Simulation summary

Q: What does r²SCAN+rVV10 give for LaAuSnS (R-3m, no. 166)?
A: The bulk modulus B0 is 68 GPa.

Task: estimate the r2SCAN meta-GGA result for SrCuRuO6 (C2, no. 5).
Answer: bulk modulus B0 86 GPa

Task: estimate the r2SCAN meta-GGA result for Zr4Ni2In5 (P2/m, no. 10).
Answer: bulk modulus B0 101 GPa

Task: estimate the r2SCAN meta-GGA result for BaAu4Al4 (I4/m).
Answer: bulk modulus B0 90 GPa

Task: estimate the r²SCAN+rVV10 result for MgIn4Bi2 (Cmmm).
Answer: bulk modulus B0 38 GPa

Q: What does r2SCAN meta-GGA give for CaIrP (P213, no. 198)?
A: The bulk modulus B0 is 113 GPa.

Q: What does r²SCAN+rVV10 give for Ca6Se5 (C2/m, no. 12)?
A: The bulk modulus B0 is 46 GPa.

Q: What does r2SCAN meta-GGA give for Ca2Ni4SnAs3 (P-4m2, no. 115)?
A: The bulk modulus B0 is 104 GPa.

Task: estimate the r²SCAN+rVV10 result for C11H18CdO10 (P-1, no. 2).
Answer: bulk modulus B0 22 GPa

Task: estimate the r²SCAN+rVV10 result for RbZnO (Immm, no. 71).
Answer: bulk modulus B0 31 GPa

Task: estimate the r2SCAN meta-GGA result for YMg15 (P-6m2).
Answer: bulk modulus B0 40 GPa

Q: What does r²SCAN+rVV10 give for ZrTi2Te6 (P-31m, no. 162)?
A: The bulk modulus B0 is 30 GPa.

Q: What does r2SCAN meta-GGA give for YPdCuSi2 (I-4m2, no. 119)?
A: The bulk modulus B0 is 134 GPa.

Task: estimate the r2SCAN meta-GGA result for La2Mg3Pd2 (C2/m, no. 12).
Answer: bulk modulus B0 59 GPa

Task: estimate the r2SCAN meta-GGA result for ZrNbC2 (P4/mmm, no. 123).
Answer: bulk modulus B0 270 GPa

Q: What does r²SCAN+U give for WMo2O6 (P42/mnm, no. 136)?
A: The bulk modulus B0 is 219 GPa.

Q: What does r2SCAN meta-GGA give for LaIn2Ge (P4/mmm, no. 123)?
A: The bulk modulus B0 is 60 GPa.

Q: What does r2SCAN meta-GGA give for Ba3Au4 (Immm, no. 71)?
A: The bulk modulus B0 is 38 GPa.

Q: What does r2SCAN meta-GGA give for HfNbRh6 (P4/mmm, no. 123)?
A: The bulk modulus B0 is 257 GPa.

Task: estimate the r²SCAN+rVV10 result for C14H22CoN4O10 (P-1).
Answer: bulk modulus B0 18 GPa

Task: estimate the r2SCAN meta-GGA result for ScPtGa2 (Cmcm).
Answer: bulk modulus B0 130 GPa

Task: estimate the r2SCAN meta-GGA result for Ba2In2O5 (P4/mmm, no. 123).
Answer: bulk modulus B0 108 GPa

Task: estimate the r2SCAN meta-GGA result for Ti2Co12P7 (P-6, no. 174).
Answer: bulk modulus B0 232 GPa

Q: What does r2SCAN meta-GGA give for Cs2NaAuF6 (I4/mmm, no. 139)?
A: The bulk modulus B0 is 31 GPa.